Calculated properties

Within PET-OMat-S (machine-learned potential), GeSi₃C₃Sn (space group Cm, No. 8) is found to have a bulk modulus of 136 GPa.